Simulation summary

one oxygen atom incorporated on the nickel sublattice of NiSi at 0.5 Å below the Ni/Si-terminated (111) face, c > a > b cell setting, O does not stay on the site when relaxed | RPBE on rescaled rev-vdW-DF2 geometries (remark: the same calculation in rev-vdW-DF2 missed its lab check on pure metals) | substitutional incorporation energy of O from H₂O gas, with H₂ released and the displaced Ni placed in ferromagnetic solid Ni 0.54 eV
one platinum atom incorporated on the nickel sublattice of NiAl at 0.2 Å below the Al/Ni-terminated (110) face | RPBE on rescaled rev-vdW-DF2 geometries (remark: the same calculation in rev-vdW-DF2 missed its lab check on pure metals) | Pt_Ni defect formation energy (μ_Pt from solid Pt, μ_Ni from ferromagnetic bulk Ni) -1.16 eV | segregation energy relative to the equivalent site 4.2 Å below the surface (negative if this site is favored) -0.63 eV
substitutional Mo at the Ni site 3.8 Å below the Si-terminated NiSi₂(111) surface | RPBE on rescaled rev-vdW-DF2 geometries (remark: the same calculation in rev-vdW-DF2 missed its lab check on pure metals) | Mo_Ni defect formation energy (μ_Mo from solid Mo, μ_Ni from ferromagnetic bulk Ni) 1.78 eV
Br in place of one Si atom in the top plane of the Si-terminated CoSi2(111) surface, Br relaxes off the site | RPBE on rescaled rev-vdW-DF2 geometries (remark: the same calculation in rev-vdW-DF2 missed its lab check on pure metals; the thin clean slab is slightly more stable with its upper planes slid) | Br-for-Si substitutional energy with μ(Br) = E(HBr, gas) − ½E(H₂, gas) and μ(Si) = E(solid Si) per atom 0.22 eV | segregation energy relative to the equivalent site 6.1 Å below the surface (negative if this site is favored) -3.49 eV
substitutional Si atom in the top layer of Rh(110) | BEEF-vdW on rescaled rev-vdW-DF2 geometries (remark: the same calculation in rev-vdW-DF2 missed its lab check on pure metals) | substitution energy of Si for Rh relative to bulk Si and bulk Rh -2.07 eV | segregation energy relative to the equivalent site 5.2 Å below the surface (negative if this site is favored) -0.72 eV
Ir on Ta's site in amorphous Ta50Si20N30, mean over sites | PBEsol on r²SCAN geometries (remark: not checked against measurements; a learned potential made the glass) | ΔE_sub, reference: bulk Ir, bulk Ta 1.16 eV
Rh at an Ta site in a-TaB₂, sample mean, one value per site | RPBE on r²SCAN geometries (remark: not checked against measurements; a learned potential made the glass) | ΔE_sub, reference: bulk Rh, bulk Ta 1.03 eV
Mg_Mo defect 5.0 Å beneath the Si-terminated surface of tetragonal MoSi₂(112) | RPBE on rescaled rev-vdW-DF2 geometries (remark: the same calculation in rev-vdW-DF2 missed its lab check on pure metals) | substitution energy of Mg for Mo relative to bulk Mg and bulk Mo 2.92 eV